Simulation summary

[r2SCAN meta-GGA] a-InGaZnO4 (cooling rate 3 K/ps), O atom (bonded to 2 In and 1 Ga; to 2 In, 1 Ga and 1 Zn without the defect; 2.88 Å from the defect) at an O vacancy holding two H (charge +2; as one H on metal and a hydroxyl; the missing O was bonded to 2 In and 1 Ga; nearest metals Ga at 1.9 Å, In at 2.0 Å, In at 2.3 Å, Ga at 3.3 Å and Zn at 3.6 Å) (remark: not checked against measurements; a learned potential made the glass; without the cell's charged background, about 0.2 eV higher per unit of positive charge; with the core hole its sign may differ): O 1s XPS binding energy shift (initial-state approximation) referenced to the mean of all O sites in the defect-free film = 0.37 eV, O 1s binding energy shift in the initial-state approximation, relative to the same atom without the defect = 0.19 eV